Computed values

Calculations on Mn substituting for Ni in NiGa5 (I4/mcm) (1 in 4) with GGA-PBEsol (remark: doubtful) yield a substitution energy of 0.8 eV.

With r²SCAN, we obtain for a substitutional P impurity at the O site (P_O) (next to 2 Ca and 4 Sr) in orthorhombic Sr3CaO4 (#65) (1 in every 16 substituted) a substitution energy of 6.4 eV.

With HSE, we obtain for Ba substituting for K in Cs2KRhF6 (Fm-3m) (1 in 4) (remark: doubtful: it includes the strain energy of another functional's geometry) a substitution energy of -0.7 eV.

Calculations on a substitutional Sc impurity at the Rh site (Sc_Rh) in rhombohedral PdRhSe3 (#148) (1 in every 6 substituted) with PET-OMAD-S (machine-learned potential) yield a substitution energy of -2.1 eV.

Calculations on N substituting for O (4-fold site) in Rb2Li2ThO4 (C2/m) (1 in 16) with SevenNet-l3i5 (machine-learned potential) yield a substitution energy of 5.1 eV.

With r²SCAN+SOC, we obtain for a substitutional Ti impurity at the Y site (Ti_Y) (3-fold site) in hexagonal Y3InN2 (#194) (1 in every 18 substituted) (remark: doubtful: it includes the strain energy of another functional's geometry) a substitution energy of 0.6 eV.

With r²SCAN, we obtain for a substitutional Sb impurity at the Te site (Sb_Te) in monoclinic VTeSe4 (#12) (1 in every 6 substituted) (remark: doubtful: it includes the strain energy of another functional's geometry) a substitution energy of -0.8 eV.

With vdW-DF3-opt2, we obtain for a substitutional W impurity at the Zr site (W_Zr) in tetragonal Zr2GaSb3 (#115) (1 in every 8 substituted) (remark: doubtful: it includes the strain energy of another functional's geometry) a substitution energy of 2.7 eV.

Calculations on a substitutional Al impurity at the Si site (Al_Si) in orthorhombic ZrCoSi (#62) (1 in every 8 substituted) with vdW-DF-C09 (remark: doubtful: it includes the strain energy of another functional's geometry) yield a substitution energy of 1.4 eV.

With AM05, we obtain for a substitutional Ca impurity at the Ba site (Ca_Ba) (10-fold site) in orthorhombic Ba3Sn5 (#63) (1 in every 12 substituted) (remark: doubtful: it includes the strain energy of another functional's geometry) a substitution energy of 0.6 eV.

Calculations on Zr substituting for Sc in ScIn2GaN4 (Cm) (1 in 4) with r²SCAN yield a substitution energy of 1.6 eV.

Calculations on a substitutional Ge impurity at the As site (Ge_As) (site 4 of 4) in triclinic BiAs2S4 (#1) (1 in every 8 substituted) with MS-PBEl (remark: doubtful: it includes the strain energy of another functional's geometry) yield a substitution energy of 0.6 eV.

Calculations on a substitutional Se impurity at the S site (Se_S) (site 2 of 2) in triclinic Y6SbP2S3 (#2) (1 in every 9 substituted) with r²SCAN yield a substitution energy of 0.4 eV.

Calculations on a substitutional Zn impurity at the Mg site (Zn_Mg) (next to 3 Mg, 1 Pd and 3 Rh) in trigonal Mg6Rh2Pd (#164) (1 in every 24 substituted) with MACE-MPA-0 (machine-learned potential) yield a substitution energy of -0.1 eV.

With GGA-PBEsol, we obtain for a substitutional Bi impurity at the Sb site (Bi_Sb) (site 1 of 2) in tetragonal Zr2TiNi4Sb4 (#121) (1 in every 12 substituted) a substitution energy of 0.7 eV.

With r²SCAN+D3(BJ)-ATM+SOC, we obtain for Sb substituting for As (next to 4 Ga) in In3Ga5As8 (Fmm2) (1 in 16) (remark: doubtful: it includes the strain energy of another functional's geometry) a substitution energy of 0.5 eV.